orthorhombic Ga3AlAs4 (Amm2, #38) (under 8 GPa pressure) was studied in RPBE+D3, where its volume per atom equals 21.2 Å³ per atom.
hexagonal GeSnO4 (P63mc, #186) was studied in rigid-ion Morse (force field), where its volume per atom equals 24.7 Å³ per atom.
hexagonal V3Mn3Sn2 (P-6m2, #187) (under biaxial strain of -0.8% in the (0001) plane) was studied in PBEsol, where its length of lattice vector a equals 5.452 angstrom, its c-axis lattice parameter equals 4.338 angstrom, its mass density equals 8.255 g/cm3, its mean distance to the closest neighbouring atom equals 2.527 angstrom, its shortest V–neighbor distance in the first coordination shell equals 2.434 angstrom and its longest V bond length in the first coordination shell equals 3.017 angstrom.
Within PBE, cubic perovskite GeTiO3 is found to have an E_form of -2.01 eV atom⁻¹.
Within PBE+D3(BJ), trigonal W4S5Se3 (P3m1, #156) (under biaxial strain of -3% in the (0001) plane) is found to have an out-of-plane strain normal to (0001) of 1.065 %.
In experiments on ZrO2 (tetragonal, P42/nmc), the smallest direct gap is 5.87 eV (film, nanostructure, 5 nm layers in Al2O3 nanolaminate, Al2O3 absorption subtracted, optical transmission and reflection). Within GW (G0W0@PBE), t-zirconia is found to have a calculated lowest direct bandgap of 5.678 eV.
When SiO2 (amorphous) is measured, the electron mass is 0.5 m_e (film, tunnelling effective mass, thermally grown thin oxide, Fowler-Nordheim tunnelling). α-quartz silica (P3221, #154) was studied in LDA, where its m_e* equals 0.49 m0.
rhombohedral Mg2GeSiO6 (R3, #146) (under biaxial strain of +1% in the (0001) plane) was studied in HSE06@PBE, where its calculated E_g equals 6.28 eV.
Within PBEsol, orthorhombic PtPdGe2 (Pmc21, #26) is found to have a volume per atom of 16.0 Å³ per atom.
Within LAK, monoclinic ZrNb3Si4 (Pm, #6) is found to have a volume per atom of 16.4 Å³ per atom.
Within PET-OMat-S (machine-learned potential), monoclinic Ga4Al2P3As3 (Pm, #6) is found to have an arithmetic mean of the Voigt and Reuss shear moduli of 43.16 GPa, a Hill Young's modulus E_H of 107.1 GPa, an isotropic Poisson ratio (VRH) of 0.241, an empirically estimated Vickers hardness of 6.517 GPa, an aggregate compressional wave velocity V_P of 5.586 km s⁻¹ and a transverse elastic wave velocity in the polycrystal of 3.264 km s⁻¹.
orthorhombic HfTi3O8 (C222, #21) was studied in RPBE, where its m_e* equals 0.77 m0.